Computed values

- ZrGeSi2 (space group Cmcm): DFT (r2SCAN) volume per atom 18.2 Å³/atom
- TcMn₃Sb₂ (space group P4̄m2): DFT (r2SCAN) volume per atom 18.1 Å³/atom